Al2 B3 Ga3 P8 in P222 by r²SCAN => a-axis length 5.069 Å, lattice parameter b 5.095 Å, c 10.44 Å